## (000-1) face of 4H-SiC with one H on each top C atom, after adsorbing 24.4 O atoms per nm², removal of one surface atom as CO2(g), 0.98 nm^2 surface supercell
r2SCAN+rVV10 results
remark: not checked against measurements; a rebuilt layer, which a real surface needn't reach; an upper bound; on the hexagonally stacked one of this polytype's two terraces
E_rem, lowest value among the sites found, any ligands sourced from the surface: 5.25 eV

## OH-terminated Si(111) (one OH per top Si) with 5.2 OH per nm² replaced by F, removal of one surface atom as SiF4(g), 1.15 nm^2 surface supercell
r2SCAN+rVV10 results
remark: not checked against measurements; an upper bound
E_rem, lowest value among the sites found, any ligands sourced from the surface: 4.95 eV

## fluorinated monoclinic ZrO2(001), with 7.5 bridging F per nm², after replacing 2.8 O per nm² by 2 F each, removal of one surface atom as ZrF4(g), 1.07 nm² cell
RPBE//r2SCAN+rVV10 results
remark: not checked against measurements; a rebuilt layer, which a real surface needn't reach; an upper bound
E_rem, lowest value among the sites found, any ligands sourced from the surface: 1.81 eV

## clean CoSi2(111) (Si-Co-Si trilayer at the surface) after uptake of 3.6 I/nm², removal of one surface atom as CoI(g), 1.10 nm^2 surface supercell
RPBE//r2SCAN+rVV10 results
remark: not checked against measurements; an upper bound
E_rem, lowest value among the sites found, any ligands sourced from the surface: 5.05 eV

## originally pristine α-quartz SiO2(0001) siloxane surface that has adsorbed 7.0 HCl per square nanometer, removal of one surface atom as SiCl4(g), 1.44 nm^2 surface supercell
HSE06//r2SCAN+rVV10 results
remark: not checked against measurements; a rebuilt layer, which a real surface needn't reach; an upper bound
E_rem, lowest value among the sites found, any ligands sourced from the surface: 1.99 eV

## Cl-passivated Ge(100)-(2×1), one Cl per dimer atom, with 1.6 O per nm² adsorbed, removal of one surface atom as GeO(g), 1.28 nm^2 surface supercell
rev-vdW-DF2//r2SCAN+rVV10 results
remark: not checked against measurements; a rebuilt layer, which a real surface needn't reach; an upper bound
E_rem, lowest value among the sites found, any ligands sourced from the surface: 2.74 eV

## MgO(111) after fluorination, with 13.1 bridging F/nm², plus 1.1 HF/nm² adsorbed, removal of one surface atom as MgF2(g), 0.92 nm^2 surface supercell
rev-vdW-DF2//r2SCAN+rVV10 results
remark: not checked against measurements; an upper bound
E_rem, lowest value among the sites found, any ligands sourced from the surface: 4.90 eV

## initially clean Ir(100) after adsorption of 20.4 O atoms per nm², removal of one surface atom as IrO2(g), 1.18 nm^2 surface supercell
rev-vdW-DF2//r2SCAN+rVV10 results
remark: not checked against measurements; a rebuilt layer, which a real surface needn't reach; an upper bound; its electronic state is in doubt; r2SCAN+rVV10's magnetism here may be an artefact; this coverage is unstable against its neighbours, or a lower structure was missed
E_rem, lowest value among the sites found, any ligands sourced from the surface: 4.89 eV

## initially clean Ru(10-10) after adsorption of 26.2 F atoms per nm², removal of one surface atom as RuF4(g), 0.92 nm^2 surface supercell
rev-vdW-DF2//r2SCAN+rVV10 results
remark: not checked against measurements; a rebuilt layer, which a real surface needn't reach; an upper bound; its electronic state is in doubt
E_rem, lowest value among the sites found, any ligands sourced from the surface: 1.95 eV

## initially clean Al(100) after adsorption of 12.6 I atoms per nm², removal of one surface atom as AlI3(g), 1.27 nm^2 surface supercell
RPBE//r2SCAN+rVV10 results
remark: not checked against measurements; a lower structure may exist; a rebuilt layer, which a real surface needn't reach; an upper bound
E_rem, lowest value among the sites found, any ligands sourced from the surface: -1.35 eV

## amorphous Si2N2O slab with 1.7 NH2, 3.4 OH and 3.4 NH per square nanometre, after adsorbing 5.1 HCl per square nanometre, removal of one surface atom as SiCl4(g), 1.18 nm^2 surface supercell
rev-vdW-DF2//r2SCAN+rVV10 results
remark: not checked against measurements; a rebuilt layer, which a real surface needn't reach; an upper bound; one patch of a glass that a learned potential made; the starting surface has a lower form
E_rem, lowest value among the sites found, any ligands sourced from the surface: 7.42 eV

## initially bare InP(110), after adsorbing 4.1 Br per nm², removal of one surface atom as InBr(g), 1.47 nm² cell
rev-vdW-DF2//r2SCAN+rVV10 results
remark: not checked against measurements; a rebuilt layer, which a real surface needn't reach; an upper bound
E_rem, lowest value among the sites found, any ligands sourced from the surface: 2.47 eV